{"formula": "tetrafluorobenzene", "sg": "P21/c", "xc": "HSE06+D3(BJ)", "remark": "doubtful: it includes the strain energy of another functional's geometry", "formation energy [eV per atom]": -0.6}